Simulation summary

Q: What does DFT-PBE give for cubic LaPt3B [No. 221] (at 4 GPa)?
A: The density of electronic states g(E) within roughly 0.2 eV on either side of the Fermi level is 0.745 states/eV per atom, the C11 is 232.0 GPa, the C12 is 145.7 GPa and the C44 is -40.10 GPa.